First-principles data

We ran r2SCAN+rVV10 on ordered Cd0.5Zn0.5S (Pna21) and found that its theoretical density is 4.57 g/cm³, its signed distance to the hull of all other phases (positive above) is 4 meV per atom and its atomization energy per atom is 3.15 eV atom⁻¹. We ran r2SCAN+rVV10 on Ba4Te3 (R-3m) and found that its theoretical density is 4.59 g/cm³, its atomization energy per atom is 4.11 eV atom⁻¹ and its N(EF) is 0.536 per eV per atom. We ran MS2 on Sr7Mg5Si8O28 (P1) and found that its theoretical density is 3.59 g/cm³. When Zr15Ni16Sn14Sb2 (Cm) is calculated with DFT (r2SCAN), the theoretical density is 7.69 g/cm³, the signed distance to the hull of all other phases (positive above) is 40 meV per atom, the atomization energy per atom is 5.18 eV atom⁻¹ and the N(EF) is 0.26 per eV per atom. We ran DFT (r2SCAN) on NaLiMg2Zn4Ga2O10 (P21) and found that its theoretical density is 4.49 g/cm³, its signed distance to the hull of all other phases (positive above) is 35 meV per atom and its atomization energy per atom is 4.35 eV atom⁻¹. When Hf17TiO19N11 (Cm) is calculated with DFT (r2SCAN), the theoretical density is 8.88 g/cm³, the signed distance to the hull of all other phases (positive above) is 31 meV per atom and the atomization energy per atom is 7.59 eV atom⁻¹. We ran DFT (r2SCAN) on Au2Ti6N5 (P4/mmm) and found that its theoretical density is 7.98 g/cm³, its signed distance to the hull of all other phases (positive above) is 161 meV per atom, its atomization energy per atom is 5.98 eV atom⁻¹ and its N(EF) is 0.49 per eV per atom. We ran DFT (r2SCAN) on Fe2Co2BAs2 (I4/m) and found that its theoretical density is 7.80 g/cm³, its signed distance to the hull of all other phases (positive above) is 205 meV per atom, its atomization energy per atom is 4.44 eV atom⁻¹ and its N(EF) is 0.61 per eV per atom. We ran hybrid DFT (HSE06) on NiTi7V7O24(PO4) (P1) and found that its theoretical density is 3.86 g/cm³ and its signed distance to the hull of all other phases (positive above) is 68 meV per atom. We ran DFT (r2SCAN) on BaCa2Ru2O7 (Cmc21) and found that its theoretical density is 5.75 g/cm³, its signed distance to the hull of all other phases (positive above) is 51 meV per atom, its atomization energy per atom is 5.44 eV atom⁻¹ and its N(EF) is 0.22 per eV per atom. We ran DFT (r2SCAN) on Ba3CaAl8O16 (P-31m) and found that its theoretical density is 4.03 g/cm³, its signed distance to the hull of all other phases (positive above) is 7 meV per atom and its atomization energy per atom is 6.27 eV atom⁻¹. We ran DFT (r2SCAN) on In2P3N7 (C2/c) and found that its theoretical density is 5.21 g/cm³, its signed distance to the hull of all other phases (positive above) is 108 meV per atom and its atomization energy per atom is 4.37 eV atom⁻¹.